DFT results

## Cl12 Fe12 Hg1 O13 in Pm, #6
r²SCAN+U+rVV10 results
density: 3.04 g/cm³
energy relative to the most stable decomposition products: 48 meV/atom

## lead platinum sulfide (PbPtS₂) in P4bm, #100, spin polarisation off
DFT (r2SCAN) results
density: 8.74 g/cm³
energy of cohesion: 4.11 eV atom⁻¹
DOS at the Fermi level: 0.024 per eV per atom

## Cs2In3Br9 in P-3m1
r²SCAN+rVV10 results
density: 4.74 g/cm³
energy relative to the most stable decomposition products: 34 meV/atom
energy of cohesion: 2.92 eV atom⁻¹

## Pt₂Ag₄Au₃ intermetallic in P3̄m1, #164
r²SCAN+rVV10 results
density: 15.84 g/cm³
energy relative to the most stable decomposition products: 34 meV/atom
energy of cohesion: 4.08 eV atom⁻¹
DOS at the Fermi level: 0.32 per eV per atom

## BeCo2O4 in P-3m1
DFT (r2SCAN) results
density: 5.57 g/cm³
energy relative to the most stable decomposition products: 51 meV/atom
energy of cohesion: 5.27 eV atom⁻¹

## Dy₃IrPt₂Sn₃ intermetallic in P6̄2m, #189
DFT (r2SCAN) results
density: 12.34 g/cm³
energy relative to the most stable decomposition products: -36 meV/atom
DOS at the Fermi level: 0.40 per eV per atom

## sodium zinc sulfide (Na₂ZnS₂) in Ibam, #72
DFT (r2SCAN) results
density: 2.79 g/cm³
energy relative to the most stable decomposition products: 10 meV/atom
energy of cohesion: 3.08 eV atom⁻¹

## H1 Se1 Y1 in P4/nmm, #129, spin polarisation off
r²SCAN+rVV10 results
density: 5.60 g/cm³
energy of cohesion: 4.72 eV atom⁻¹

## titanium arsenide (Ti₄As₅) in P6̄m2, #187
DFT (r2SCAN) results
density: 5.70 g/cm³
energy relative to the most stable decomposition products: 64 meV/atom
energy of cohesion: 4.55 eV atom⁻¹
DOS at the Fermi level: 0.47 per eV per atom

## Ba2OsH6 in Fm-3m
DFT (r2SCAN) results
density: 5.98 g/cm³
energy of cohesion: 3.56 eV atom⁻¹

## PdHgCd₂ intermetallic in Fm3̄m, #225
DFT (r2SCAN) results
density: 11.67 g/cm³
energy relative to the most stable decomposition products: 86 meV/atom
energy of cohesion: 1.84 eV atom⁻¹
DOS at the Fermi level: 0.28 per eV per atom

## sodium nickel hydride (Na₃NiH₅) in Cmcm, #63
DFT (r2SCAN) results
density: 2.29 g/cm³
energy relative to the most stable decomposition products: 9 meV/atom
energy of cohesion: 2.42 eV atom⁻¹

## barium strontium copper selenide (BaSrCu₄Se₄) in Pmn2₁, #31
r²SCAN+rVV10 results
density: 6.38 g/cm³
energy relative to the most stable decomposition products: 19 meV/atom
energy of cohesion: 4.19 eV atom⁻¹

## NaYO2 in R-3m
DFT (r2SCAN) results
density: 4.34 g/cm³
energy relative to the most stable decomposition products: 10 meV/atom
energy of cohesion: 5.76 eV atom⁻¹

## calcium magnesium arsenide (CaMg₂As₂) in P3̄m1, #164
r²SCAN+rVV10 results
density: 3.45 g/cm³
energy relative to the most stable decomposition products: -112 meV/atom
energy of cohesion: 3.53 eV atom⁻¹
experimental value: density 3.4 g/cm³ (Al2CaSi2 type, X-ray density)

## ScRu3Pd3P4 in P-6
DFT (r2SCAN) results
density: 8.34 g/cm³
energy of cohesion: 5.15 eV atom⁻¹
DOS at the Fermi level: 0.289 per eV per atom

## thorium tin oxide (ThSn₂O₄) in I4/mmm, #139
vdW-DF-cx results
density: 7.76 g/cm³
energy relative to the most stable decomposition products: 46 meV/atom

## ordered GeTe₀.₅Se₀.₅ in Pm, #6
r²SCAN+D4 results
density: 5.59 g/cm³

## bismuth oxide fluoride (BiOF) in Fddd, #70
DFT-PBEsol results
density: 8.75 g/cm³
experimental value: BiOF (zavaritskite, P4/nmm): density 9 g/cm³ (synthetic)

## Be1 Cs1 P1 S4 in I4̄, #82
r²SCAN+rVV10 results
density: 2.84 g/cm³
energy relative to the most stable decomposition products: -8 meV/atom
energy of cohesion: 3.90 eV atom⁻¹

## KLi5Nb6O12 in P-3m1
DFT (r2SCAN) results
density: 5.68 g/cm³
energy relative to the most stable decomposition products: 9 meV/atom
energy of cohesion: 5.95 eV atom⁻¹

## Pt₅Ga intermetallic in P6₃/mcm, #193
DFT (r2SCAN) results
density: 19.10 g/cm³
energy relative to the most stable decomposition products: 84 meV/atom
energy of cohesion: 5.44 eV atom⁻¹
DOS at the Fermi level: 1.00 per eV per atom

## Ca2 O6 P1 Y1 in Cmc2₁, #36
DFT (r2SCAN) results
density: 3.68 g/cm³
energy relative to the most stable decomposition products: 41 meV/atom
energy of cohesion: 6.16 eV atom⁻¹

## TiPdPt₂ intermetallic in P4/nmm, #129
DFT (r2SCAN) results
density: 15.03 g/cm³
energy of cohesion: 5.83 eV atom⁻¹
DOS at the Fermi level: 0.486 per eV per atom